Simulation summary

Hf0.5Zr0.5O2 (Pca2₁) doped with Ce at 6.25% of the cation sublattice (ε_biax = +2%, (001) film, one Hf15Zr15Ce2O64 SQS, monodomain, axes: 1 long, 3 along P (P = 0 in fluorite)) was studied in r²SCAN+rVV10 (remark: not checked against measurements), where its e33 equals -2.24 C/m2, its e31 equals -2.94 C/m2, its e32 equals -2.02 C/m2, its e15 equals -0.52 C/m2 and its e24 equals 0.49 C/m2.
Within HSE06, Au at an interstitial site (Au_i) in beta-silicon nitride (charge -2, spin 1/2, about Cs symmetry, nucleus: N with 3 Si at 1.69 to 1.82 Å, 1.82 Å from the atom with the most spin, mean of 2 alike) (remark: this charge is never the stable one) is found to have a ¹⁴N isotropic hyperfine coupling constant of 25.9 MHz, an axial part b of the ¹⁴N hyperfine interaction (A∥ = a_iso + 2b) of 1.78 MHz, a CQ(¹⁴N) of -2.14 MHz, a ηQ of 0.08, an atomic spin population (Voronoi partitioning) of 0.048 electrons and a PAW-sphere s spin population of the atom of 0.008 electrons.
The reaction C4H12NOSi* + H2O → C4H13NOSi + OH* at a full inhibitor layer of bis(dimethylamino)dimethylsilane (bound by SiMe2(NMe2)2 + H* → SiC4H12N* + C2H7N; 2.3 per nm²) on hydroxylated monoclinic ZrO2(-111) with 4.5 bridging OH nm⁻² (1.33 nm² supercell) was studied in r²SCAN+rVV10, where its bond distance of the new H-O bond in the final state equals 0.99 angstrom and its bond distance of the new O-Zr bond in the final state equals 2.07 angstrom.
one Mn atom on a perfect, vacancy-free 1H-MoSe2 ML sheet (freestanding) was studied in RPBE on r²SCAN+rVV10 geometries (remark: not checked against measurements; assumes that the spin changes freely), where its penetration barrier through the sheet from the landing site equals 0.50 eV.